First-principles data

According to r²SCAN+rVV10, wurtzite ZnO with Hf replacing Zn at the 180° domain wall on (213̄0) (IDB*, kink density 1 per 2.5 cells, wall displacement via kink migration, charge +2, wall coverage one defect per 89 Å²) has a smallest Hf bond length, most stable domain-wall configuration of 1.97 Å, a Bader atomic charge of Hf in the minimum-energy configuration at the domain wall of 2.62 e, a distance from Hf to its nearest bonded neighbor in the preferred domain of 1.96 Å and a QTAIM (Bader) net charge of Hf in its favored domain of 2.56 e.